Computed values

When the etch step (*Si)(*SiH)2SiH + F(g) → (*Si)(*SiH)2Si• + HF(g) (F• taking H) on H-terminated Si(110) (one H per surface Si atom) (simulation box with 1.25 nm² in-plane area) is calculated with r²SCAN+rVV10, the post-reaction outward dipole of the simulation cell minus that of the pre-reaction surface (any gas-phase product excluded) is -0.01 e Å.
When the etch step (*NH)2(*O)SiF + HF(g) + HF(g) → (*NH)2SiF2 + *OH + HF(g) (HF breaking the Si-O back bond, with a second HF as the proton's relay; NH in place of two of the site's O neighbours) on α-cristobalite SiO2(101) with 4.9 single silanols per nm² (1.63 nm² cell) is calculated with r²SCAN+rVV10, the post-reaction outward dipole of the simulation cell minus that of the pre-reaction surface (any gas-phase product excluded) is 0.20 e Å.